Compound & System & Method & Remark & Result \\
\hline
free-standing (111) slab of cubic (Fm-3m) HfO$_2$ with 5 cation layers & at -1.5% biaxial strain, bare, held to its symmetry & r2SCAN+rVV10 & not checked against measurements; keeps its phase only while its symmetry is held & average bond distance in metal layer 1 counting inward from the surface (mean of top and bottom) 2.171 Å; average bond distance in metal layer 2 counting inward from the surface (mean of top and bottom) 2.170 Å; average bond distance in metal layer 3 counting inward from the surface (mean of top and bottom) 2.175 Å \\
isolated slab with 5 metal-atom layers built from bulk ferroelectric Pca21 Hf$_{0.5}$Zr$_{0.5}$O$_2$ in the (111) orientation & polar axis c, Hf and Zr in alternate planes, at +1.5% biaxial strain, with 1 × (OH⁻ added on the positive face and H⁺ added on the negative face) per 47 Å² cell & r2SCAN+rVV10 & not checked against measurements & mean nearest-neighbor cation–anion distance in cation layer 1 from the polarization's positive face 2.138 Å; mean nearest-neighbor cation–anion distance in cation layer 2 from the polarization's positive face 2.146 Å; mean nearest-neighbor cation–anion distance in cation layer 3 from the polarization's positive face 2.148 Å; mean nearest-neighbor cation–anion distance in cation layer 4 from the polarization's positive face 2.147 Å; mean nearest-neighbor cation–anion distance in cation layer 5 from the polarization's positive face 2.127 Å \\
isolated slab with 8 metal-atom layers built from bulk P21/c ZrO$_2$ in the (011) orientation & 3 O removed per 38 Å² of each surface, with 2 F added in place of each & r2SCAN+rVV10 & not checked against measurements & average bond distance in metal layer 1 counting inward from the surface (mean of top and bottom) 2.077 Å; average bond distance in metal layer 2 counting inward from the surface (mean of top and bottom) 2.135 Å; average bond distance in metal layer 3 counting inward from the surface (mean of top and bottom) 2.154 Å; average bond distance in metal layer 4 counting inward from the surface (mean of top and bottom) 2.129 Å \\
free-standing (001)-cut membrane of rutile-structured TiO$_2$ (P42/mnm) comprising 10 cationic layers & clean slab & r2SCAN+rVV10 & not checked against measurements & average bond distance in metal layer 1 counting inward from the surface (mean of top and bottom) 1.820 Å; average bond distance in metal layer 2 counting inward from the surface (mean of top and bottom) 1.925 Å; average bond distance in metal layer 3 counting inward from the surface (mean of top and bottom) 1.920 Å; average bond distance in metal layer 4 counting inward from the surface (mean of top and bottom) 1.935 Å; average bond distance in metal layer 5 counting inward from the surface (mean of top and bottom) 1.934 Å \\
free-standing (01$\bar{1}$2)-cut membrane of corundum-structured Al$_2$O$_3$ (R$\bar{3}$c) comprising 8 cationic layers & top and bottom surfaces each with 2 H$_2$O added per 24 Å², Miller indices of the 4.8 × 4.8 × 13.0 Å cell & r2SCAN+rVV10 & not checked against measurements & average bond distance in metal layer 1 counting inward from the surface (mean of top and bottom) 1.901 Å; average bond distance in metal layer 2 counting inward from the surface (mean of top and bottom) 1.901 Å; average bond distance in metal layer 3 counting inward from the surface (mean of top and bottom) 1.898 Å; average bond distance in metal layer 4 counting inward from the surface (mean of top and bottom) 1.899 Å \\